* Ca2SeTe [P4/mmm], neutral Ca vacancy (next to 2 Se and 4 Te), 32-atom cell: PBEsol (remark: doubtful) net spin moment of the cell 0.213 μB, largest spin moment on one atom 0.025 μB
* Fr2CdTe2 [Ibam], Cu substituting for Cd, 1 in 6: PBEsol net spin moment of the cell 1 μB, largest spin moment on one atom 0.224 μB
* In₂Te₅ [C2/m, No. 12], neutral vacancy on the Te sublattice (next to 4 Te), cell size N_atoms = 35: mBEEF net spin moment of the cell 2 μB, largest spin moment on one atom 0.268 μB
* ordered Ge₀.₈₁₂₅Si₀.₁₈₇₅ [Cm, No. 8], Si-site Mn (site 2 of 3), 1 of 12 replaced: LDA (remark: doubtful: the moment doesn't fit the electron count, so bands are partly filled on this k-mesh) net spin moment of the cell 3.152 μB, largest spin moment on one atom 3.030 μB
* MnSeO4 [Pnma], N substituting for O (2-fold site), 6.25% N: MS2 (remark: not the ground state) net spin moment of the cell 19 μB, largest spin moment on one atom 4.565 μB
* RhTaO₄ [P2/c, No. 13], Rh-site Mn, 1 of 4 replaced: r²SCAN net spin moment of the cell 4 μB, largest spin moment on one atom 3.541 μB
* Sr₂ZrTiO₆ [C2/m, No. 12], Sr-site Ag, 1 of 6 replaced: PBEsol net spin moment of the cell 1 μB, largest spin moment on one atom 0.352 μB
* CaCrF5 [C2/m], Fe substituting for Cr (site 1 of 2), 1 in 4: r²SCAN net spin moment of the cell 1.999 μB, largest spin moment on one atom 4.275 μB
* Ga₄Al₂N₃P₃ [P2, No. 3], neutral vacancy on the Al sublattice (site 2 of 2), cell size N_atoms = 24: r2SCAN+rVV10 (remark: doubtful) net spin moment of the cell 0.255 μB, largest spin moment on one atom 0.036 μB
* Pb2FeNbO6 [I4/mmm], Sn substituting for Pb, 1 in 6: HSE06 (remark: not the ground state) net spin moment of the cell 15 μB, largest spin moment on one atom 4.186 μB
* spinel Ni₂GeO₄, Ge-site Se, 1 of 8 replaced: r²SCAN net spin moment of the cell 32 μB, largest spin moment on one atom 1.678 μB
* WMoSSe3, In substituting for W in a sheet, 1 in 6: r2SCAN+rVV10 (remark: doubtful) net spin moment of the cell 3 μB
* K₂RuO₂F₄ [C2/m, No. 12], neutral H interstitial defect, cell size N_atoms = 36: PBEsol net spin moment of the cell 1 μB, largest spin moment on one atom 0.439 μB
* Mg₃BN₃ [P4/mmm, No. 123], B-site Cu, 1 of 8 replaced: PBEsol net spin moment of the cell 2 μB, largest spin moment on one atom 0.201 μB
* Ca₂LaNbO₆ [R3, No. 146], O-site P (next to 2 Ca, 1 La and 1 Nb), 1 of 18 replaced: r²SCAN net spin moment of the cell 1 μB, largest spin moment on one atom 0.550 μB
* ilmenite NiTiO₃ [R3̄, No. 148], Ti-site Nb, 1 of 8 replaced: mBEEF (remark: not the ground state) net spin moment of the cell 15 μB, largest spin moment on one atom 1.632 μB